Calculated properties

Q: What does HSE06 on r2SCAN geometries give for a Zn atom (neighbours O at 1.91, 1.93 and 2.01 Å; nearest metal Zn at 2.90 Å; 2.15 Å from the defect) at an O vacancy with one H 3.5 Å away (charge 0; as H on metal; the missing O was bonded to 1 In, 1 Ga and 2 Zn; the metals nearest to the vacant site are Zn at 1.6 Å, Ga at 2.1 Å, Zn at 2.2 Å, Zn at 2.2 Å and Zn at 3.6 Å) in amorphous InGaZnO4 (remark: a learned potential made the glass; this form is never the stable one in HSE06)?
A: The l = 0 component of the spin population in the atom's PAW augmentation sphere is 0.004 electrons, the atomic p spin population (PAW sphere) is 0.010 electrons and the d component of the site-projected spin magnetisation (PAW sphere) is 0.005 electrons.